Simulation summary

compound & space group & system & lab value & functional & result \\
\hline
Fe7Ni3 & P4/mmm & - & Fe0.7Ni0.3 (alloy): saturation moment per atom = 2.272 μB (2 K, mean moment, mainly bcc with minor fcc before annealing) & r2SCAN & max. atomic moment 2.90 μB; saturation magnetisation μ_0M_s 2.18 T; magnitude of the spin polarisation P at the Fermi energy 59 %; energy gain of the FM state over the most stable alternative spin configuration 25 meV per magnetic atom \\
InCd₂Cu₂ & P3̄m1 & - & - & r2SCAN & heat of formation -0.01 eV atom⁻¹ \\
Zn₂CdS₃ & Cmc2₁ & - & - & DD-r2SCANH with spin-orbit coupling & DD-r2SCANH minimum direct gap minus fundamental gap 0.00 eV \\
Ga₂SrSb₂ (101̄1) & R3̄m & - & - & r2SCAN & workfunction 3.58 eV \\
Y₂Dy₃Se₇ & C2/m & - & - & r2SCAN & density ρ 6.52 g/cc; decomposition energy ΔEd (compound minus competing phases) 19 meV/atom; electronic DOS g(EF) 0.13 per eV per atom \\
BeP₂ (114) & I4₁/amd & - & - & r2SCAN & workfunction 5.30 eV \\
Cu2ZnSiTe2S2 & C2 & - & - & r2SCAN+rVV10 & density ρ 5.19 g/cc; decomposition energy ΔEd (compound minus competing phases) 50 meV/atom; atomisation energy per atom 3.64 eV atom⁻¹ \\
MgK₂Te₂ & Ibam & no spin & - & r2SCAN & heat of formation -1.25 eV atom⁻¹ \\
In₂ZnGeN₄ (230) & Pmn2₁ & - & - & r2SCAN & surface energy per unit area 1.54 J m⁻² \\
Al₁₆Ni₇Hf₆ & Fm3̄m & - & - & r2SCAN & bulk modulus 146 GPa \\
PtKSb₂ (011̄2) & R3m & - & - & r2SCAN+rVV10 & surface energy per unit area 0.65 J m⁻² \\
Sr₄Ba₃O₇ & Immm & - & - & QSGW with the vertex & quasiparticle band gap from QSGW including vertex corrections 5.85 eV; minimum direct band gap from QSGW with vertex corrections 5.90 eV \\
Al₂SbP & P4̄m2 & - & - & HSE06 & calculated lowest direct bandgap 1.24 eV; calculated band gap with SOC 1.07 eV; density ρ 3.49 g/cc; decomposition energy ΔEd (compound minus competing phases) 77 meV/atom \\
Ba24Zr5WO36 & P-3 & - & - & r2SCAN & heat of formation -3.03 eV atom⁻¹ \\
Al₂CuTi (101) & P4/mmm & - & - & r2SCAN & workfunction 4.23 eV \\
Au₃CaLi₂ (112̄0) & P6₃/mmc & - & - & r2SCAN & surface energy per unit area 0.75 J m⁻² \\
FeSi-type RuSi & P213 & - & - & the study of doping limits (r2SCAN, against HSE06's band edges) & n-type doping limit below the conduction band minimum -0.304 eV; p-type Fermi-level pinning energy above the valence-band maximum -1.18 eV \\
PdNi₂₃Co₈ & P4/mmm & - & - & r2SCAN & heat of formation 0.02 eV atom⁻¹ \\
Zr4CuAl & I422 & (211) surface & - & RPA, on RPBE's structures & E_ads^RPA(CO) -3.19 eV \\
GdMnO3 & Pnma & - & - & r2SCAN+U & heat of formation -2.98 eV atom⁻¹ \\
TaS₅ & P2₁/m & - & - & rev-vdW-DF2 & density ρ 4.44 g/cc; decomposition energy ΔEd (compound minus competing phases) 86 meV/atom; electronic DOS g(EF) 0.30 per eV per atom \\
Sn₂O₃ & R3̄ & tantalum dopant on a tin site (Ta_Sn) & - & the study of a defect in HSE06 (with r2SCAN+rVV10's lattice and size correction) & donor ionisation energy EC − ED calculated with HSE06 0.73 eV; HSE06 defect acceptor level above the VBM 2.52 eV; HSE06 energy separation between the deepest defect level and the nearest band edge 0.73 eV \\
OsMnTi₂ & Fm3̄m & - & - & r2SCAN & heat of formation -0.47 eV atom⁻¹ \\
zinc-blende MgTe & - & bismuth dopant on a tellurium site (Bi_Te) & - & r2SCAN+rVV10, against HSE06's band edges & donor ionisation energy (EC − ED) 2.79 eV; acceptor transition level relative to the valence band maximum 1.45 eV; ionization energy of the deepest defect level, measured from the nearer band edge 1.45 eV \\